Mg12Cd2Zn4Ni3O21 [Cm] was studied in r²SCAN+U (remark: the magnetic order is undecided), where its total magnetic moment per atom equals 0.14 μ_B/atom.
Within DFT (r2SCAN), Cr$_4$Si$_3$ [Cmcm] is found to have a total magnetic moment per atom of 0.00 μ_B/atom.
Within r²SCAN+U, ZrV$_3$O$_9$ [Cc] (remark: the magnetic order is undecided) is found to have a total magnetic moment per atom of 0.08 μ_B/atom.
Au5BO4 [P-1] was studied in DFT (r2SCAN), where its total magnetic moment per atom equals 0.00 μ_B/atom.
Pt$_2$TeSe$_4$ [P$\bar{1}$] was studied in r²SCAN+rVV10, where its total magnetic moment per atom equals 0.00 μ_B/atom.
Within r²SCAN+rVV10, Fe$_2$Ga$_2$Te$_5$ [P$\bar{1}$] is found to have a total magnetic moment per atom of 0.00 μ_B/atom.
Within DFT (r2SCAN), BaSrIn$_2$Se$_5$ [I4/mcm] is found to have a total magnetic moment per atom of 0.00 μ_B/atom.
Mn$_3$CSb [R$\bar{3}$m] was studied in DFT (r2SCAN), where its total magnetic moment per atom equals 0.00 μ_B/atom.
Within DFT (r2SCAN), La$_2$FeNiSi$_2$ [Pccm] is found to have a total magnetic moment per atom of 0.00 μ_B/atom.
AlPS4 [P-42c] was studied in rev-vdW-DF2, where its total magnetic moment per atom equals 0.00 μ_B/atom.
Within r²SCAN+U, Cu$_2$SiO$_4$ [P4$_2$/mcm] is found to have a total magnetic moment per atom of 0.00 μ_B/atom.
Within DFT (r2SCAN), CuIn$_2$Si$_2$N$_5$ [Aea2] is found to have a total magnetic moment per atom of 0.00 μ_B/atom.
Hg$_2$ZnSe$_2$I$_2$ [C2] was studied in DFT (r2SCAN), where its total magnetic moment per atom equals 0.00 μ_B/atom.
Within r²SCAN+U, CoHf2O5 [P21/m] is found to have a total magnetic moment per atom of 0.00 μ_B/atom.
Cu2PSe4F [C2221] was studied in r²SCAN+rVV10, where its total magnetic moment per atom equals 0.00 μ_B/atom.
Within DFT (r2SCAN), RuTaO5 [P21/c] is found to have a total magnetic moment per atom of 0.00 μ_B/atom.
Li$_8$Mn$_3$Ge$_4$O$_{15}$ [P1] was studied in r²SCAN+U (remark: the magnetic order is undecided), where its total magnetic moment per atom equals 0.17 μ_B/atom.
Within DFT (r2SCAN), Hf$_2$SnO$_2$ [I4/mmm] is found to have a total magnetic moment per atom of 0.00 μ_B/atom.
SrTi$_3$Au$_5$ [P2$_1$/m] was studied in DFT (r2SCAN), where its total magnetic moment per atom equals 0.00 μ_B/atom.
Within DFT (r2SCAN), Sc$_4$C$_3$ [I$\bar{4}$3d] is found to have a total magnetic moment per atom of 0.00 μ_B/atom.
Within DFT (r2SCAN), Mg$_2$Nb$_3$W$_5$ [Cmme] is found to have a total magnetic moment per atom of 0.00 μ_B/atom.
Within DFT (r2SCAN), EuTiCr$_3$As$_5$ [P6$_3$mc] (remark: the magnetic order is undecided) is found to have a total magnetic moment per atom of 0.94 μ_B/atom.
Within r²SCAN+rVV10, AgAuRu$_2$Se$_5$ [Cm] is found to have a total magnetic moment per atom of 0.00 μ_B/atom.
SrYScO$_4$ [P$\bar{6}$2m] was studied in DFT (r2SCAN), where its total magnetic moment per atom equals 0.00 μ_B/atom.